{"formula": "BaSrAl2", "sg": "Cmcm", "xc": "r²SCAN", "electronic DOS in a window of about ±0.2 eV centered on the Fermi energy [states/eV per atom]": 0.512}
{"formula": "Cs2ThI6", "sg": "P-3m1", "case": "(10-10) surface, 7.2 Å film", "xc": "r2SCAN+rVV10", "calculated lowest direct bandgap [eV]": 3.513}
{"formula": "trigonal CsYMnBr6 (11-20)", "sg": "P312", "case": "3.5 Å thick", "xc": "r²SCAN", "conduction band minimum below the vacuum level [eV]": 2.86}
{"formula": "rhombohedral CsLi3Ta3NbS12", "sg": "R-3", "xc": "HSE", "ΔH_f [eV atom⁻¹]": -1.01}
{"formula": "hexagonal YGaO3", "sg": "P63cm", "xc": "HSE12", "calculated widest DOS gap near the Fermi level E_F [eV]": 5.272, "calculated HOMO-LUMO energy gap ΔE_HL [eV]": 5.272}
{"formula": "CaIrAl4Si2", "sg": "P4/mmm", "case": "Pb substituting for Si, 1 in 8", "xc": "r²SCAN", "unit-cell edge length a [Å]": 4.170, "lattice parameter c [Å]": 8.473, "average distance from the impurity site to the 5 nearest atoms [Å]": 2.745, "change in average atomic volume [%]": 2.607}
{"formula": "Rb2MgFeH6", "sg": "P-3m1", "case": "neutral Fe interstitial, 60-atom cell", "xc": "HSE", "largest host-atom relaxation distance [Å]": 0.874}
{"formula": "hexagonal WRh3", "sg": "P63/mmc", "case": "Zr replacing W (Zr_W), substitution level 1/6", "xc": "HSE", "remark": "doubtful: the average over energy may be far from the value at the Fermi level itself, and can even change the other way", "electronic DOS in a window of about ±0.4 eV centered on the Fermi energy [states/eV per atom]": 0.517}
{"formula": "Sc4C2SbTe", "sg": "P-6m2", "case": "(11-20) surface, 8.6 Å film", "xc": "r²SCAN", "electron work function [eV]": 3.90}
{"formula": "CuAl2-type FeSn2", "case": "Ti replacing Fe (Ti_Fe), doped with 12.5% titanium", "xc": "GGA-PBEsol", "remark": "not the ground state", "electronic DOS in a window of about ±0.4 eV centered on the Fermi energy [states/eV per atom]": 0.655, "spin polarisation of the electronic states near the Fermi level [%]": -29.76, "total spin moment per cell [μB]": 9.814, "largest single-site spin moment (m_max) [μB]": 1.878}
{"formula": "tetragonal Nb6WPt (100)", "sg": "I4/mmm", "case": "4.6 Å thick", "xc": "SOGGA", "electronic DOS in a window of about ±0.2 eV centered on the Fermi energy [states/eV per atom]": 1.225}
{"formula": "β-Y2Si2O7", "sg": "C2/m", "case": "Pt substituting for Si, 1 in 6", "xc": "HSE", "unit-cell edge length a [Å]": 6.759, "b-axis lattice constant [Å]": 8.987, "lattice parameter c [Å]": 4.926, "average distance from the impurity site to the 4 nearest atoms [Å]": 1.925, "change in average atomic volume [%]": 2.579}
{"formula": "monoclinic LuVO4 (001)", "sg": "P2/c", "case": "7.6 Å thick", "xc": "MACE-MPA-0 (machine-learned potential)", "surface energy γ [J/m^2]": 0.58}
{"formula": "tetragonal AgAl2In3Se8", "sg": "P-4", "xc": "AK13", "mean high-frequency relative permittivity": 5.587, "direction-averaged n(0)": 2.364}
{"formula": "tetragonal Ta4CuGa", "sg": "I422", "xc": "HSE12", "electronic DOS in a window of about ±0.4 eV centered on the Fermi energy [states/eV per atom]": 0.422}
{"formula": "monoclinic NaTaBr6", "sg": "C2/m", "case": "2D sheet, 1-layer-thick film", "xc": "HSE06+D3", "calculated bandgap [eV]": 3.04}